DFT results

| Compound | Symmetry | Method | Optical dielectric constant (real part, 633 nm) | Imaginary relative permittivity (2nk) at 633 nm |
|---|---|---|---|---|
| YTa4C4 | I4/m | r2SCAN | 0.19 | 19 |